Computed values

AuCu3Sn4 (space group C2) / DFT-LDA / heat of formation -0.10 eV atom⁻¹
IrCoNiAl3 (space group P3m1) / MACE-MPA-0 (machine-learned potential) / heat of formation -0.72 eV atom⁻¹
Zn4Te3Se (space group P-43m) / PET-OMAD-S (machine-learned potential) / heat of formation -0.46 eV atom⁻¹
Mg2ReB6 (space group P6/mmm) / WC (remark: doubtful: it includes the strain energy of another functional's geometry) / heat of formation -0.11 eV atom⁻¹